Simulation summary

Within rSCAN, TaVCo2Sb2 (space group P-4m2) is found to have a net magnetic moment μ of 0.33 μ_B/atom.
Cs2SnS2O8 (space group R-3m) was studied in DFT (PBEsol), where its θ_D^el equals 214.1 K.
TiFeO3 (space group Amm2) was studied in mBEEF, where its density of states N(E) averaged over approximately E_F ± 0.2 eV equals 0.312 states/eV per atom, its spin polarisation of the electronic states near the Fermi level equals -91.27 % and its max. atomic spin moment m_s equals 3.664 μ_B. Experimentally, TiFeO3 (ilmenite, R-3) has an ordered moment of 4 μB (for Fe).
CsKAgSb (space group P21/m) (-2.4% equibiaxial strain in (001)) was studied in BEEF-vdW, where its average volume per atom equals 39.9 Å³/atom.